## amorphous SiO₂ with an OH coverage of 4.1 nm⁻², etch step (*O)3SiF + HF(g) → (*O)2SiF2 + *OH (HF breaking the Si-O back bond, with a neighbouring group of the surface as the proton's relay), four-coordinate silicon site, initial bond distances 1.59 Å to fluorine and 1.60, 1.63 and 1.63 Å to oxygen, 1.45 nm² cell
transition-state theory on rev-vdW-DF2//r2SCAN+rVV10 results
remark: r2SCAN+rVV10 missed its lab check on barriers; one patch of a glass that a learned potential made; one site of one small amorphous model; the reference surface relaxed to a lower form; the surface is metastable, as it has a lower form
log10 of the rate per empty site in s⁻¹ for gas-phase reactant at 1 Torr crossing the barrier at 25 °C: -17.0
log10 of the rate per empty site in s⁻¹ for gas-phase reactant at 1 Torr crossing the barrier at 250 °C: -9.0
log10 of the rate per empty site in s⁻¹ for gas-phase reactant at 1 Torr crossing the barrier at 600 °C: -4.7
log10 k_ads→TS (s⁻¹) at 25 °C, adsorbed state as reactant: -15.6
log10 k_ads→TS (s⁻¹) at 250 °C, adsorbed state as reactant: -3.7
log10 k_ads→TS (s⁻¹) at 600 °C, adsorbed state as reactant: 2.6

## Si0.5Ge0.5(100)-(2×1), with one H on each dimer atom, etch step (*Si)2(*SiH)Ge(OH) + H2O(g) → (*Si)2Ge(OH)2 + *SiH2 (H2O breaking the Ge-Si dimer bond), at the Ge that starts bonded to O at 1.81, Si at 2.40, Si at 2.42 and Si at 2.46 Å, whose 2.46 Å bond breaks, 1.22 nm² cell
transition-state theory on HSE06-D3(BJ)//r2SCAN+rVV10 results
remark: r2SCAN+rVV10 missed its lab check on barriers; one random arrangement of the alloy
log10 reaction rate (s⁻¹ per free site, from gas, 1 Torr, 25 °C): -15.5
log10 reaction rate (s⁻¹ per free site, from gas, 1 Torr, 250 °C): -7.9
log10 reaction rate (s⁻¹ per free site, from gas, 1 Torr, 600 °C): -3.7
log10 of the elementary-step rate constant in s⁻¹ from the adsorbed state at T = 25 °C: -12.9
log10 of the elementary-step rate constant in s⁻¹ from the adsorbed state at T = 250 °C: -2.3
log10 of the elementary-step rate constant in s⁻¹ from the adsorbed state at T = 600 °C: 3.3

## H-terminated Si(100)-(2×1), one H per dimer atom, etch step (*Ge)2(*SiH)SiH + H2O2(g) → (*Ge)(*SiH)SiH(OH) + *Ge(OH) (H2O2 breaking the Si-Ge back bond; Ge in place of two of the site's Si neighbours), A = 1.18 nm² per surface cell
transition-state theory on RPBE//r2SCAN+rVV10 results
remark: r2SCAN+rVV10 missed its lab check on barriers; a lower path may exist; a structure isn't fully relaxed
log10 of the rate per empty site in s⁻¹ for gas-phase reactant at 1 Torr crossing the barrier at 25 °C: -15.6
log10 of the rate per empty site in s⁻¹ for gas-phase reactant at 1 Torr crossing the barrier at 250 °C: -7.9
log10 of the rate per empty site in s⁻¹ for gas-phase reactant at 1 Torr crossing the barrier at 600 °C: -3.6

## amorphous Si₃N₄ surface terminated with 4.3 NH₂ and 4.3 NH per nm², etch step (*N)2SiF2 + H2O(g) → (*N)SiF2(OH) + *NH (H2O breaking the Si-N back bond; once the site has reacted with 1 HF), reacting Si: initial d(Si-F) = 1.59, 1.61 Å, d(Si-N) = 1.73, 1.75 Å, 1.73 Å bond broken, 1.16 nm² supercell
transition-state theory on RPBE//r2SCAN+rVV10 results
remark: r2SCAN+rVV10 missed its lab check on barriers; its edge-sharing tetrahedra may be unusually reactive; one patch of a glass that a learned potential made; one site of one small amorphous model; the surface is metastable, as it has a lower form
log10 reaction rate (s⁻¹ per free site, from gas, 1 Torr, 25 °C): -25.9
log10 reaction rate (s⁻¹ per free site, from gas, 1 Torr, 250 °C): -14.1
log10 reaction rate (s⁻¹ per free site, from gas, 1 Torr, 600 °C): -7.6

## slab of Ge(111) whose top-layer atoms are each capped with one H, etch step (*Ge)3GeH + HBr(g) → (*Ge)2GeHBr + *GeH (HBr breaking the Ge-Ge back bond), 1.25 nm² slab model
transition-state theory on r2SCAN+rVV10 results
remark: this method missed its lab check on barriers
log10 reaction rate (s⁻¹ per free site, from gas, 1 Torr, 25 °C): -20.8
log10 reaction rate (s⁻¹ per free site, from gas, 1 Torr, 250 °C): -10.5
log10 reaction rate (s⁻¹ per free site, from gas, 1 Torr, 600 °C): -4.8
log10 of the elementary-step rate constant in s⁻¹ from the adsorbed state at T = 25 °C: -13.5

## fluorinated α-Al₂O₃(0001), θ(F) = 15.3 nm⁻², ligand transfer F* + SiCl4 → Cl* + SiFCl3, which hands Cl to a top Al atom (originally bonded to 3 O and 3 F; already with 1 Cl in place of as many F), A = 1.37 nm² per surface cell
transition-state theory on ωB97M-V//r2SCAN+rVV10 results
remark: r2SCAN+rVV10 missed its lab check on barriers; a higher saddle may lie on the way; a surface atom is also pulled from its site
log10 of the rate per empty site in s⁻¹ for gas-phase reactant at 1 Torr crossing the barrier at 150 °C: -28.0
log10 of the rate per empty site in s⁻¹ for gas-phase reactant at 1 Torr crossing the barrier at 250 °C: -22.1
log10 of the rate per empty site in s⁻¹ for gas-phase reactant at 1 Torr crossing the barrier at 350 °C: -18.2
log10 k_ads→TS (s⁻¹) at 150 °C, adsorbed state as reactant: -20.7
log10 k_ads→TS (s⁻¹) at 250 °C, adsorbed state as reactant: -14.2
log10 k_ads→TS (s⁻¹) at 350 °C, adsorbed state as reactant: -9.8

## H-saturated 4H-SiC(0001), reaction AlCH3(g) + H* → AlH(CH3)* (insertion in a surface bond) at a surface Si atom, lateral cell area of 0.98 nm²
transition-state theory on ωB97M-V//r2SCAN+rVV10 with a CCSD(T) cluster correction results
remark: not checked against measurements
base-10 logarithm of the per-site rate (s⁻¹, per free site) of barrier crossing from the gas at 1 Torr and 1100 °C: 0.6
base-10 logarithm of the per-site rate (s⁻¹, per free site) of barrier crossing from the gas at 1 Torr and 1350 °C: 1.0
base-10 logarithm of the per-site rate (s⁻¹, per free site) of barrier crossing from the gas at 1 Torr and 1600 °C: 1.3

## hydroxylated m-ZrO₂(001) with 7.5 bridging OH groups per nm², reaction O-Hf(NEtMe)3* + H2O → O-Hf(NEtMe)2(OH)* + HNEtMe (co-reactant's ligand exchange; following O-H* + Hf(NEtMe)4 → O-Hf(NEtMe)3* + HNEtMe; the grafted Hf is bonded to two O and one OH of the surface), lateral cell area of 1.07 nm²
transition-state theory on rev-vdW-DF2//r2SCAN+rVV10 results
remark: r2SCAN+rVV10 missed its lab check on barriers; a higher saddle may lie on the way; the barrier may be largely the molecule's release from another site
base-10 logarithm of the per-site rate (s⁻¹, per free site) of barrier crossing from the gas at 1 Torr and 100 °C: 2.0
base-10 logarithm of the per-site rate (s⁻¹, per free site) of barrier crossing from the gas at 1 Torr and 200 °C: 1.9
base-10 logarithm of the per-site rate (s⁻¹, per free site) of barrier crossing from the gas at 1 Torr and 300 °C: 1.9
base-10 logarithm of the per-site rate (s⁻¹, per free site) of barrier crossing from the gas at 1 Torr and 400 °C: 1.9
log10 k_ads→TS (k in s⁻¹) at 100 °C: 2.7
log10 k_ads→TS (k in s⁻¹) at 200 °C: 4.7

## 2×1-reconstructed clean Ge(001), reaction SiH3CH3(g) → SiH2CH3* + H* (dissociative adsorption; SiH2CH3 goes to the Ga atom and H to the Ge atom) at the two atoms of one dimer (bare Ge and bare Ga), lateral cell area of 2.56 nm²
transition-state theory on RPBE//r2SCAN+rVV10 results
remark: r2SCAN+rVV10 missed its lab check on barriers; one fragment hasn't reached its own site
base-10 logarithm of the per-site rate (s⁻¹, per free site) of barrier crossing from the gas at 1 Torr and 300 °C: -6.6
base-10 logarithm of the per-site rate (s⁻¹, per free site) of barrier crossing from the gas at 1 Torr and 400 °C: -5.3
base-10 logarithm of the per-site rate (s⁻¹, per free site) of barrier crossing from the gas at 1 Torr and 500 °C: -4.3

## GaN(101̄0), outermost Ga atoms each bonded to one NH₂, outermost N atoms each bonded to one H, reaction N-GaMe2* + H → N-GaMe(CH2)* + H2 (hydrogen abstraction by a radical; following N-H* + GaMe3 → N-GaMe2* + CH4; the grafted Ga is bonded to one N and one NH2 of the surface), lateral cell area of 0.99 nm²
transition-state theory on RPBE//r2SCAN+rVV10 results
remark: not checked against measurements
base-10 logarithm of the per-site rate (s⁻¹, per free site) of barrier crossing from the gas at 1 Torr and 100 °C: 3.1
base-10 logarithm of the per-site rate (s⁻¹, per free site) of barrier crossing from the gas at 1 Torr and 200 °C: 3.5
base-10 logarithm of the per-site rate (s⁻¹, per free site) of barrier crossing from the gas at 1 Torr and 300 °C: 3.8
base-10 logarithm of the per-site rate (s⁻¹, per free site) of barrier crossing from the gas at 1 Torr and 400 °C: 4.0